HSE06+D3(BJ) run on WMoSSe3 (P-6m2), neutral Se vacancy (site 3 of 3), 36-atom cell, from the pure elements (remark: doubtful: it includes the strain energy of another functional's geometry) finished: defect formation energy = 3.62 eV
PBEsol run on BaPtAl6 (P4/mmm), neutral Al interstitial, 32-atom cell, from the pure elements finished: defect formation energy = 0.73 eV
r2SCAN run on Ca5Si2Bi (Fmmm), neutral bismuth monovacancy, 32-atom supercell, elemental reference states finished: defect formation energy = 3.50 eV
PET-MAD-S 1.6 (machine-learned potential) run on Pt-Au-Cu compound PtAu2Cu4 (I4/mmm), neutral copper self-interstitial, 28-atom supercell, elemental reference states finished: defect formation energy = -0.47 eV
SevenNet-0 (machine-learned potential) run on In4Ga3PAs6 (P1), neutral arsenic self-interstitial, 28-atom supercell, elemental reference states finished: defect formation energy = 1.78 eV
vdW-DF-cx run on La3Pt2Zn4 (C2/m), neutral O interstitial, 27-atom cell, from the pure elements (remark: doubtful: it includes the strain energy of another functional's geometry) finished: defect formation energy = -4.36 eV
PBEsol run on ferroelectric lithium niobate (R3c), neutral niobium monovacancy, 40-atom supercell, elemental reference states finished: defect formation energy = 17.53 eV
PBEsol run on indium gallium aluminum arsenide InGa3Al2As6 (Pm), neutral aluminum monovacancy (site 1 of 2), 48-atom supercell, elemental reference states finished: defect formation energy = 3.60 eV
PBEsol run on Ba3Ti2O6 (I4/mmm), neutral Ba vacancy (9-fold site), 44-atom cell, from the pure elements finished: defect formation energy = 1.72 eV
optPBE-vdW run on Sc7NiI12 (R-3), neutral I vacancy (site 1 of 2), 40-atom cell, from the pure elements (remark: doubtful: it includes the strain energy of another functional's geometry) finished: defect formation energy = 3.49 eV
HSE06 run on LiZnBO3 (P-1), neutral lithium self-interstitial, 48-atom supercell, elemental reference states (remark: doubtful: it includes the strain energy of another functional's geometry) finished: defect formation energy = 1.35 eV
r2SCAN run on Cs2ZrCl4Br2 (C2/m), neutral cesium monovacancy, 36-atom supercell, elemental reference states finished: defect formation energy = 5.86 eV
rev-vdW-DF2 run on CuGaSnSe4 (I-4), neutral Ga-on-Sn antisite, 35-atom cell, from the pure elements (remark: doubtful: it includes the strain energy of another functional's geometry) finished: defect formation energy = -0.42 eV
LDA run on SnGe2Si9 (Cm), neutral fluorine interstitial, 36-atom supercell, elemental reference states (remark: doubtful: it includes the strain energy of another functional's geometry) finished: defect formation energy = -2.26 eV
PET-OMAD-S (machine-learned potential) run on Mg2Pd (I41/amd), neutral Pd vacancy, 48-atom cell, Mg-rich finished: defect formation energy = 0.35 eV
PBEsol run on chromium palladium telluride CrPd14Te (P4/mmm), neutral palladium monovacancy (site 2 of 5), 32-atom supercell, elemental reference states finished: defect formation energy = 1.46 eV
r2SCAN run on titanium telluride Ti3Te5 (P-1), neutral titanium monovacancy (site 4 of 4), Te-rich environment, 32 atoms per supercell finished: defect formation energy = 0.24 eV
PET-MAD-S 1.6 (machine-learned potential) run on Mg-Ti-Rh-In compound Mg2TiRh4In (P4/mmm), neutral titanium monovacancy, 32-atom supercell, elemental reference states finished: defect formation energy = 4.34 eV
PBEsol run on Hf-Rh-Zn-Ga compound HfRh4Zn2Ga (P4/mmm), neutral hafnium-on-rhodium antisite defect, 32-atom supercell, elemental reference states finished: defect formation energy = 2.10 eV
OFR2 run on Rh-Pd compound Rh2Pd7 (P-31m), neutral rhodium-on-palladium antisite defect (next to 6 Pd and 6 Rh), Pd-rich environment, 27 atoms per supercell (remark: doubtful: it includes the strain energy of another functional's geometry) finished: defect formation energy = -0.13 eV
AM05 run on BaSrPBr (R3m), neutral strontium monovacancy, 28-atom supercell, elemental reference states (remark: doubtful: it includes the strain energy of another functional's geometry) finished: defect formation energy = 4.53 eV
LDA run on AgCuHgSnTe4 (I-4), neutral mercury monovacancy, 32-atom supercell, elemental reference states (remark: doubtful: it includes the strain energy of another functional's geometry) finished: defect formation energy = 1.76 eV
vdW-DF-C09 run on Pd4GeSe8 (I-4m2), neutral germanium-on-selenium antisite defect (3-fold site), 26-atom supercell, elemental reference states (remark: doubtful: it includes the strain energy of another functional's geometry) finished: defect formation energy = 0.21 eV
PBEsol run on tantalum titanium vanadium carbide Ta3TiV2C6 (P3m1), neutral tantalum monovacancy (site 3 of 3), 48-atom supercell, elemental reference states finished: defect formation energy = 4.53 eV